Simulation summary

Task: estimate the PBEsol on rescaled r2SCAN geometries result for interstitial H in CoSi2 (Fm-3m) (under 1 bar of H2, if no compound forms) (remark: not checked against measurements).
Answer: log10 of the solubility in H atoms per host atom (100 °C) -12.5, log10 of the solubility in H atoms per host atom (400 °C) -8.3 and log10 of the solubility in H atoms per host atom (800 °C) -6.3